Calculated properties

monoclinic zirconium dioxide, oxygen vacancy adjacent to a germanium-for-zirconium substitution, charge -1, spin 1/2, on the O site with 3 Zr at a mean 2.09 Å, about C1 symmetry, nucleus: Zr with 6 O at 2.03 to 2.19 Å, 3.5 Å from the atom with the most spin / HSE06 (remark: the isotropic part is numerically unsure by about 3 MHz; the isotropic part lacks core polarization) / smallest-magnitude principal value of the ⁹¹Zr hyperfine tensor: -19.0 MHz / intermediate-magnitude principal value of the ⁹¹Zr hyperfine tensor: -22.0 MHz / largest-magnitude principal value of the ⁹¹Zr hyperfine tensor: -34.7 MHz